Calculated properties

When Os on Ti's site in rutile TiO2 [P42/mnm] (charge +3, spin 1/2, about D2h symmetry, nucleus: O with 1 Os at 1.88 Å and 2 Ti at 2.07 to 2.09 Å, 1.88 Å from the atom with the most spin, mean of 4 alike) is calculated with HSE06, the isotropic ¹⁷O hyperfine coupling a is -3.37 MHz, the axial ¹⁷O hyperfine coupling b (A∥ = a + 2b) is -14.4 MHz, the quadrupole coupling eQVzz/h of ¹⁷O is -2.38 MHz, the field-gradient asymmetry η is 0.22, the net spin on the atom (in its Voronoi cell) is 0.076 electrons and the net s spin on the atom (in its PAW sphere) is 0.001 electrons.
We ran r2SCAN on HSE06 geometries on a vacancy–silicon defect pair (v_Hf–Si_Hf) in hafnon (hafnium orthosilicate) (charge -1, spin 1/2, about C1 symmetry, nucleus: O with 1 Si at 1.70 Å and 1 Hf at 2.36 Å, with the most spin) (remark: in a test radical the isotropic part was over 25% off the all-electron value) and found that its isotropic ¹⁷O hyperfine coupling a is -86.7 MHz and its axial ¹⁷O hyperfine coupling b (A∥ = a + 2b) is -117 MHz.
When an yttrium–yttrium defect pair (Y_Al–Y_Al) in sapphire (aluminium oxide) (charge -1, spin 1/2, about C1 symmetry, nucleus: O with 2 Al at 1.79 to 1.94 Å and 2 Y at 2.08 to 2.18 Å, 2.08 Å from the atom with the most spin) is calculated with PBEsol on HSE06 geometries, the isotropic ¹⁷O hyperfine coupling a is -1.77 MHz, the axial ¹⁷O hyperfine coupling b (A∥ = a + 2b) is -2.78 MHz, the quadrupole coupling eQVzz/h of ¹⁷O is -4.08 MHz and the net spin on the atom (in its Voronoi cell) is 0.054 electrons.
When a vacancy–silicon defect pair (v_O–Si_Ge) in rutile germanium oxide [P4₂/mnm, no. 136] (charge +1, spin 1/2, about C2v symmetry, nucleus: O with 3 Ge at 1.88 to 1.90 Å, 1.88 Å from the atom with the most spin, mean of 2 alike) is calculated with r2SCAN on HSE06 geometries (remark: this charge is never the stable one; in a test radical the isotropic part was over 25% off the all-electron value), the isotropic ¹⁷O hyperfine coupling a is -26.3 MHz and the axial ¹⁷O hyperfine coupling b (A∥ = a + 2b) is -4.09 MHz.
When a titanium–nitrogen defect pair (Ti_Hf–N_O) in ferroelectric orthorhombic hafnium dioxide (charge 0, spin 1/2, on the O site with 3 Hf at a mean 2.10 Å, about C1 symmetry, nucleus: O with 2 Hf at 2.04 to 2.14 Å and 1 Ti at 2.07 Å, 2.61 Å from the atom with the most spin) is calculated with r2SCAN on HSE06 geometries (remark: this charge is never the stable one; the electron may be partly the host's own; in a test radical the isotropic part was over 25% off the all-electron value), the isotropic ¹⁷O hyperfine coupling a is -10.7 MHz and the axial ¹⁷O hyperfine coupling b (A∥ = a + 2b) is -7.19 MHz.
We ran DD-PBE0 on HSE06 geometries on B on Mg's site next to a vacancy of O in MgO [Fm-3m] (charge 0, spin 1/2, about Cs symmetry, nucleus: O with 5 Mg at 1.96 to 2.05 Å, 2.81 Å from the atom with the most spin, mean of 2 alike) and found that its isotropic ¹⁷O hyperfine coupling a is -27.9 MHz, its axial ¹⁷O hyperfine coupling b (A∥ = a + 2b) is -4.52 MHz, its quadrupole coupling eQVzz/h of ¹⁷O is 1.67 MHz and its net spin on the atom (in its Voronoi cell) is 0.036 electrons.
We ran PBEsol on HSE06 geometries on a zirconium–calcium defect pair (Zr_Y–Ca_Y) in cubic yttrium(III) oxide (charge -1, spin 1/2, on the Y site with 6 O at a mean 2.28 Å and the Y site with 6 O at a mean 2.28 Å, about C1 symmetry, nucleus: O with 1 Zr at 2.15 Å and 3 Y at 2.24 to 2.34 Å, 2.15 Å from the atom with the most spin) and found that its isotropic ¹⁷O hyperfine coupling a is -10.8 MHz, its axial ¹⁷O hyperfine coupling b (A∥ = a + 2b) is -4.25 MHz, its quadrupole coupling eQVzz/h of ¹⁷O is -0.92 MHz and its net spin on the atom (in its Voronoi cell) is 0.071 electrons.
When Cl on O's site next to N on O's site in monoclinic ZrO2 [P21/c] (charge -1, spin 1/2, on the O site with 4 Zr at a mean 2.21 Å and the O site with 3 Zr at a mean 2.09 Å, about C1 symmetry, nucleus: O with 4 Zr at 2.10 to 2.31 Å, 2.1 Å from the atom with the most spin) is calculated with HSE06, the isotropic ¹⁷O hyperfine coupling a is 1.61 MHz, the axial ¹⁷O hyperfine coupling b (A∥ = a + 2b) is -6.65 MHz, the quadrupole coupling eQVzz/h of ¹⁷O is -0.43 MHz, the field-gradient asymmetry η is 0.17, the net spin on the atom (in its Voronoi cell) is 0.071 electrons and the net p spin on the atom (in its PAW sphere) is 0.015 electrons.
When Cu on Zn's site next to interstitial Li in wurtzite ZnO [P63mc] (charge +1, spin 1/2, about C1 symmetry, nucleus: O with 4 Zn at 1.96 to 1.98 Å, 4.87 Å from the atom with the most spin) is calculated with DD-PBE0 on HSE06 geometries, the isotropic ¹⁷O hyperfine coupling a is -1.30 MHz, the axial ¹⁷O hyperfine coupling b (A∥ = a + 2b) is -0.68 MHz, the quadrupole coupling eQVzz/h of ¹⁷O is -0.38 MHz and the net spin on the atom (in its Voronoi cell) is 0.003 electrons.
We ran PBEsol on HSE06 geometries on an indium–calcium defect pair (In_Ga–Ca_Ga) in β-gallia (charge +1, spin 1, on the Ga site with 6 O at a mean 2.00 Å and the Ga site with 6 O at a mean 2.00 Å, about C1 symmetry, nucleus: O with 2 Ga at 1.90 to 2.07 Å and 1 Ca at 2.31 Å, 3.67 Å from the atom with the most spin) and found that its isotropic ¹⁷O hyperfine coupling a is -12.6 MHz, its axial ¹⁷O hyperfine coupling b (A∥ = a + 2b) is -39.6 MHz, its quadrupole coupling eQVzz/h of ¹⁷O is -7.39 MHz and its net spin on the atom (in its Voronoi cell) is 0.541 electrons.
When a sulfur–aluminum defect pair (S_O–Al_Si) in low quartz (silicon dioxide) (charge +2, spin 1/2, about C1 symmetry, nucleus: O with 2 Si at 1.59 to 1.64 Å, 3.05 Å from the atom with the most spin) is calculated with DD-PBE0 on HSE06 geometries, the isotropic ¹⁷O hyperfine coupling a is -7.30 MHz, the axial ¹⁷O hyperfine coupling b (A∥ = a + 2b) is -1.77 MHz, the quadrupole coupling eQVzz/h of ¹⁷O is -5.98 MHz and the net spin on the atom (in its Voronoi cell) is 0.011 electrons.
When a magnesium–fluorine defect pair (Mg_Ti–F_O) in tetragonal strontium titanium oxide [I4/mcm, no. 140] (charge 0, spin 1/2, on the O site with 4 Sr and 2 Ti at a mean 2.49 Å, about C1 symmetry, nucleus: O with 1 Ti at 1.84 Å, 1 Mg at 2.01 Å and 4 Sr at 2.72 to 2.85 Å, 2.78 Å from the atom with the most spin) is calculated with PBEsol on HSE06 geometries (remark: this charge is never the stable one; some of the distortion may be the host's own), the isotropic ¹⁷O hyperfine coupling a is -5.50 MHz, the axial ¹⁷O hyperfine coupling b (A∥ = a + 2b) is -10.2 MHz, the quadrupole coupling eQVzz/h of ¹⁷O is -1.40 MHz and the net spin on the atom (in its Voronoi cell) is 0.065 electrons.